Task: estimate the r²SCAN result for SrAg2S2 [I4/mmm].
Answer: computed minimum direct band gap 1.342 eV

Q: What does M06 give for tetragonal silicon disulfide ((110) biaxial strain, ε$_∥$ = +1.6%, ε$_⊥$ = 0)?
A: The computed minimum direct band gap is 5.119 eV.

Task: estimate the PBEsol result for rhombohedral Sn$_2$AlCuO$_6$ [R3] (under an applied pressure of 4 GPa) (remark: without LO-TO splitting).
Answer: maximum zone-center phonon frequency (no LO-TO splitting) 663 cm⁻¹

Q: What does HSE06 give for orthorhombic Ga$_2$InP$_2$Sb [Imm2]?
A: The longest Ga–X distance (X = first-shell neighbor) is 2.599 Å.